* cubic PtPd6Au (space group Fm-3m): EAM (force field) (remark: without LO-TO splitting) ω_max(Γ) 215 cm-1
* tetragonal Co2Pt2IrAl (space group P4mm): DFT (PBEsol) (remark: without LO-TO splitting) ω_max(Γ) 339 cm-1
* orthorhombic Nb5Cu (space group Cmmm), cell parameters taken from V5Cu: PET-OMat-S (machine-learned potential) (remark: without LO-TO splitting) ω_max(Γ) 357 cm-1
* CsCl-type TiRu: DFT (PBEsol) (remark: without LO-TO splitting) ω_max(Γ) 231 cm-1
* rhombohedral Ga5As3Sb2 (space group R3m): DFT (PBEsol) (remark: without LO-TO splitting) ω_max(Γ) 254 cm-1
* trigonal MgLaNi2Sb2 (space group P-3m1): HSE06 hybrid DFT (remark: without LO-TO splitting) ω_max(Γ) 250 cm-1
* rhombohedral PtZnF6 (space group R-3), cell parameters taken from PtHgF6: r2SCAN meta-GGA (remark: without LO-TO splitting) ω_max(Γ) 595 cm-1
* La3AlO (space group Pm-3m), +1.12% shear strain between [110] and [001]: PET-MAD-S 1.6 (machine-learned potential) (remark: without LO-TO splitting) ω_max(Γ) 323 cm-1
* monoclinic SnSi3Ge6 (space group Cm), at p = 4 GPa: HSE06 hybrid DFT (remark: without LO-TO splitting) ω_max(Γ) 429 cm-1
* orthorhombic InGaAlN3 (space group Cmc21): DFT (PBEsol) (remark: without LO-TO splitting) ω_max(Γ) 718 cm-1
* monoclinic CsLiMgTe2 (space group C2/m): DFT (PBEsol) (remark: without LO-TO splitting) ω_max(Γ) 332 cm-1
* ScBiO4 (space group P2/c): r2SCAN meta-GGA (remark: without LO-TO splitting) ω_max(Γ) 674 cm-1
* tetragonal HfFeNiSi2 (space group I-4m2): r2SCAN meta-GGA (remark: without LO-TO splitting) ω_max(Γ) 534 cm-1
* rhombohedral Pb2SnBr6 (space group R-3m), at p = 4 GPa: r²SCAN+rVV10 (remark: without LO-TO splitting) ω_max(Γ) 185 cm-1
* Ti4Fe (space group I4/m), at 12 GPa: DFT (PBEsol) (remark: without LO-TO splitting) ω_max(Γ) 319 cm-1
* orthorhombic HfW2C2 (space group Immm): HSE06 hybrid DFT (remark: without LO-TO splitting) ω_max(Γ) 712 cm-1